GaN (No. 42), under 1.5 GPa | LDA (remark: doubtful: it includes the strain energy of another functional's geometry) | enthalpy relative to the P63/mmc structure: -58.35 meV/atom
CrSb (No. 62), under 10 GPa | r²SCAN (remark: doubtful: it includes the strain energy of another functional's geometry) | enthalpy relative to the P63/mmc structure: 3.230 meV/atom
CuO (No. 186), under 2.5 GPa | LDA (remark: doubtful: it includes the strain energy of another functional's geometry) | enthalpy relative to the P63/mmc structure: -153.2 meV/atom
NaS (No. 189), under 6 GPa | GGA-PBEsol (remark: doubtful: it includes the strain energy of another functional's geometry) | enthalpy relative to the P63/mmc structure: 15.03 meV/atom